First-principles data

Calculations on CuBiTe₂ (space group #160) with PET-MAD-S 1.6 (machine-learned potential) yield an enthalpy of formation of -0.01 eV per atom. Experimentally, CuBiTe2 (phase not stated) has a formation enthalpy of -61.3 kJ/mol (298 K, EMF).
With RPBE, we obtain for FeCo₂S₄ (space group #227) a lowest zone-center optical phonon frequency (negative if imaginary) of 90.71 1/cm.
Calculations on WNbO₄ (space group #65) with DFT-PBE yield an enthalpy of formation of -2.19 eV per atom.
Calculations on GeTi₃O₈ (space group #149) ([0001] axis strained uniaxially by -1.5%) with PET-OMat-S+D3(BJ) (machine-learned potential) yield a volume of 22.0 Å^3/atom.
Calculations on GaB₂N₃ (space group #12) with DFT (LDA) yield a m_e* of 0.55 m_0.
With HSE06@PBE, we obtain for SiO2 (space group P6222) (-0.75% uniaxial strain along [1-100]) a calculated E_gap of 7.45 eV. Experiment gives unstrained SiO2 (quartz, P3121) a band gap of 9.0 eV (approximate).
Calculations on face-centered cubic quicksilver with optB88-vdW yield a relative energy E_rel (reference: P6/mmm structure) of 11.81 meV/atom.
With DFT-PBE, we obtain for Ca₂ZrSnO₆ (space group #123) (with the lattice vectors of Pb₂ZrSnO₆) a calculated E_gap of 2.23 eV.
Calculations on Sn3TeSe5 (space group P3m1) with DFT (LDA) (remark: doubtful: it includes the strain energy of another functional's geometry) yield an enthalpy of formation of -0.28 eV per atom.
With GW (G0W0 from PBE), we obtain for CuAu-ordered GaAlN2 (space group P-4m2) (-2% biaxial strain in the (001) plane) a calculated E_gap of 4.21 eV.
Calculations on corundum-type dititanium trioxide (+2% biaxial strain parallel to (0001)) with DFT-PBEsol yield an elastic strain energy of 7.930 meV/atom and an average of the two in-plane principal stresses (tension taken as positive) of 6.618 GPa.
Calculations on Co₃NiGeSi₃ (space group #6) with DFT-PBEsol yield a lattice parameter a of 5.208 Å, a cell length b of 3.096 Å, a cell length c of 5.865 Å, a density of 6.890 g cm⁻³, a mean nearest-neighbour (NN) spacing of 2.268 Å and an angle β between the conventional lattice vectors a and c of 90.10 °.
Calculations on zirconium monosilicide (space group #194) with DFT-PBEsol yield a lattice parameter a of 3.690 Å, a cell length c of 6.802 Å, a density of 4.940 g cm⁻³, a mean nearest-neighbour (NN) spacing of 2.726 Å, a shortest bond length from Si to its first coordination sphere of 2.726 Å and a longest Si bond length in the first coordination shell of 2.726 Å. In experiments on ZrSi (phase not stated), the density is 5.56 g/cm³ (X-ray).
Calculations on Sc₃InAlN₅ (space group #44) (-1.5% biaxial strain parallel to (001)) with DFT (LDA) yield a calculated E_gap of 0.85 eV.
Calculations on LiAlW₂O₈ (space group #3) (-2.25% (100) biaxial strain, out-of-plane dimension fixed) with HSE06@PBE yield a calculated E_gap of 4.88 eV.
With PBE+U, we obtain for RbCuVO₄ (space group #159) a magnetic moment per atom of 0.14 Bohr magnetons per atom.
With SevenNet-l3i5 (machine-learned potential), we obtain for Sn₂CO (space group #166) a lowest zone-center optical phonon frequency (negative if imaginary) of -285.3 1/cm.
With EAM (force field), we obtain for AgNi (space group #156) a Voigt–Reuss–Hill shear modulus of 37.36 GPa, an E_VRH of 101.2 GPa, an elastic tensor component C11 of 163.3 GPa, an elastic tensor component C12 of 97.23 GPa, an elastic tensor component C13 of 79.88 GPa and an elastic tensor component C33 of 200.6 GPa.
Calculations on ZrSnO₄ (space group #115) with DFT (LDA) yield a calculated E_g^dir of 1.830 eV.
With GFN1-xTB (tight binding), we obtain for SiGe (space group #62) ([010] axis strained uniaxially by +1%) an elastic strain energy of 0.753 meV/atom and an axial stress under uniaxial loading (tensile positive) of 1.076 GPa.
Calculations on CoPd₃GeSi₃ (space group #6) with DFT (r2SCAN) yield an electronic density of states near the Fermi level (within about 0.2 eV) of 0.270 states/eV per atom.
With GFN1-xTB (tight binding), we obtain for Si₅Ge₃ (space group #215) a volume of 22.8 Å^3/atom.
Calculations on thallium calcium chloride (space group #221) (with the lattice vectors of CsCaCl₃) with DFT (LDA) yield a Voigt–Reuss–Hill shear modulus of 12.37 GPa, an E_VRH of 32.48 GPa, an elastic tensor component C11 of 67.80 GPa, an elastic tensor component C12 of 9.47 GPa and an elastic tensor component C44 of 6.36 GPa.
Calculations on Ge₅Si₃ (space group #156) (at a pressure of 6 GPa) with DFT-PBE yield a volume of 21.0 Å^3/atom.
With r2SCAN+rVV10, we obtain for PtPdSi₂ (space group #31) ([100] axis strained uniaxially by +2.4%) an electronic density of states near the Fermi level (within about 0.2 eV) of 0.209 states/eV per atom.
With DFT-PBE, we obtain for Cd2PbSSe2 (space group I-4m2) (remark: doubtful) a one-third of the trace of the high-frequency dielectric tensor of 7.288 and a mean long-wavelength refractive index of 2.700.
With r2SCAN+rVV10, we obtain for calomel (mercury monochloride) an enthalpy of formation of -0.71 eV per atom. In the lab, HgCl (I4/mmm) shows a formation enthalpy of -132.6 kJ/mol (tetragonal, 298 K).
With DFT (r2SCAN), we obtain for Li₂InPb (space group #194) an electronic density of states near the Fermi level (within about 0.2 eV) of 0.419 states/eV per atom.
With PBE+U, we obtain for Cs2KNiF5 (space group P4/mbm) a magnetic moment per atom of 0.22 Bohr magnetons per atom.
Calculations on MgZnO₂ (space group #156) (-1.2% biaxial strain parallel to (0001)) with rigid-ion Morse (force field) yield an elastic strain energy of 2.542 meV/atom and an average of the two in-plane principal stresses (tension taken as positive) of -2.893 GPa.
Calculations on LiTlCl₃ (space group #225) with DFT (LDA) yield an enthalpy of formation of -1.09 eV per atom.
With SCAN, we obtain for Sc₂InAlO₆ (space group #146) (R3 ordering, 100% unlike pairs) (remark: doubtful: it includes the strain energy of another functional's geometry) an E_rel (reference: R3 ordering, 54% unlike pairs) of 10.49 meV/atom.